First-principles data

HfPtSi2 [Pmc21]; MACE-MPA-0 (machine-learned potential) (remark: doubtful: it relaxed to a cell whose proportions differ from the given one's by over 8%); lowest zone-centre optic mode frequency (negative when imaginary) 53.10 cm⁻¹
WGeSi [P4/nmm], As substituting for Si, 1 in 8; DFT-PBEsol; ΔE_sub 1.0 eV